At the r²SCAN+U level, Na2Pu2O7 (P21/m) shows a calculated electronic band gap of 1.27 eV.
At the HSE06 level, RhSr2BaO6 (P21/c, #14) shows a calculated electronic band gap of 1.51 eV.
According to HSE06, InK5O4 (Pmmn, #59) has a calculated electronic band gap of 3.24 eV.
At the r²SCAN+U level, Cu3Na2Ge4O12 (P-1, #2) shows a calculated electronic band gap of 2.28 eV.
At the HSE06 level, C5H8BrCuF2NO2 (P21/m, #11) shows a calculated electronic band gap of 4.00 eV.
At the r²SCAN+rVV10 level, GeB2F8 (C2, #5) shows a calculated electronic band gap of 6.22 eV.
At the HSE06 level, HoLaH2I4 (P-6m2, #187) (remark: 4f levels left out) shows a calculated electronic band gap of 3.53 eV.
According to r2SCAN, Co5MoZr6 (Cmmm, #65) has a calculated electronic band gap of 0.00 eV.
At the r²SCAN+rVV10 level, Ba7SbS5 (Cmcm) shows a calculated electronic band gap of 0.00 eV.
According to HSE06, Na5LiCo2C2O14P2 (P1, #1) has a calculated electronic band gap of 4.73 eV.
According to HSE06, MgGaAlO4 (P4122) has a calculated electronic band gap of 5.87 eV.
At the HSE06 level, C13H12O2 (P-1, #2) shows a calculated electronic band gap of 2.61 eV.
According to r2SCAN, TiP4O12 (C2/c) has a calculated electronic band gap of 2.91 eV.
According to r2SCAN, Ca2CuIrO6 (P-1) has a calculated electronic band gap of 0.42 eV.
At the HSE06 level, ErPN2 (P21/m) (remark: 4f levels left out) shows a calculated electronic band gap of 0.82 eV.
At the HSE06 level, V2AlTlO8 (C2/m, #12) shows a calculated electronic band gap of 3.53 eV.